formula  case  method  remark  result
a-SiO$_{2}$ with a free-OH surface coverage of 1.4 groups/nm²  etch step (*O)2Si(OH)2 + H2O(g) → (*O)Si(OH)3 + *OH (H2O breaking the Si-O back bond, with a neighbouring group of the surface as the proton's relay; once the site has reacted with 1 H2O), reacting Si initially has O nearest neighbors at 1.61, 1.63, 1.63 and 1.64 Å and loses its bond to the one at 1.63 Å, 1.45 nm² cell  HSE06-D3(BJ)//r2SCAN+rVV10  one patch of a glass that a learned potential made; one site of one small amorphous model; the surface is metastable, as it has a lower form  calculated band gap of the thin slab before the reaction step, including surface states 7.10 eV; slab HOMO energy vs. vacuum before the reaction step -8.76 eV; E$_{LUMO}$ (slab, before reaction, vs. vacuum) -1.66 eV
Cl/Si(100)-(2×1) with Cl-Si-Si-Cl dimers  etch step ClF3(g) → ClF (near the surface, with no covalent bond to it) + F (held as an anion, near the surface but with no covalent bond to it) + F (on the site's own Si), with the surface's Si-Si parted (the first reaction of ClF3 near the Si-Si dimer bond of (*Si)2(*SiCl)SiCl), in-plane cell area of 1.18 nm²  HSE06-D3(BJ)//r2SCAN+rVV10  its k-points omit Γ, so the gap may be too wide; the path was followed in a higher electronic state  calculated bandgap of the thin slab with surface states in the adsorbed-product configuration 1.01 eV
β-Si3N4(0001) with 6.0 NH2 and 6.0 NH per nm²  reaction N-H* + SnMe(NMe2)3 → N-SnMe(NMe2)2* + HNMe2 (first ligand exchange), 1.50 nm² cell  HSE06-D3(BJ)//r2SCAN+rVV10  -  calculated thin-slab band gap including surface states before the reaction 4.14 eV; slab HOMO energy vs. vacuum before reaction -4.86 eV; pre-reaction slab LUMO (vs. vacuum) -0.73 eV; calculated thin-slab band gap including surface states at the transition state 3.96 eV; calculated thin-slab band gap including surface states after the reaction and removal of any gaseous product 4.06 eV; position of the slab's highest filled level on the vacuum scale following the reaction and release of any volatile product -4.93 eV